Simulation summary

Formula	Space group	System	Theory	Remark	²⁹Si principal hyperfine coupling constant (smallest in magnitude) [MHz]	²⁹Si A-tensor principal component of second-largest magnitude [MHz]	²⁹Si HF tensor principal value Aii (largest in magnitude) [MHz]
diamond cubic Si	Fd-3m	Sn on Si's site next to a vacancy of Si, charge +1, spin 1/2, about C2h symmetry, nucleus: Si with 4 Si at 2.36 to 2.39 Å, 3.92 Å from the atom with the most spin, mean of 2 alike	DFT-HSE06	sensitive to the k-mesh; the isotropic part lacks core polarization	-6.63	-6.77	-12.9